## AlI3 (aluminum iodide) (P21/c)
r2SCAN+rVV10 results
formation energy: -0.74 eV/atom
measured: formation enthalpy = -302.9 kJ/mol (polycrystal, 298.15 K, solution calorimetry)

## MgOs2O6 (P42/mnm)
DFT-r2SCAN results
largest spin moment within a sphere: 1.03 μB
best other order less best altermagnet: -72 meV per magnetic atom